crystal  space group  case  theory  result
BaCuSbH  P4/nmm  -  r2SCAN+rVV10  spectral width of the transparent region above the lowest plasmon frequency 0.33 eV; spectral bandwidth of optical hyperbolicity 0.23 eV; CIELAB chroma 8; CIELAB lightness 60; CIELAB red–green component 2; yellowness (b*) -8
NiPd₂Sn₄  R3̄m  -  r2SCAN  D_calc 8.76 g/cm^3; decomposition energy ΔEd (compound minus competing phases) 34 meV atom⁻¹; cohesive energy 4.01 eV per atom; DOS(EF) 0.34 per eV per atom
CuGaSiP2S  P31  (2-1-14) surface  r2SCAN+rVV10  γ_surf 1.03 J/m2
Y₃SbTe₂  Immm  -  r2SCAN+rVV10  plasma frequency ωp along a 4.68 eV; plasma energy along the b direction 5.07 eV; c-axis plasma frequency 4.32 eV; largest principal value of the plasma frequency tensor 5.07 eV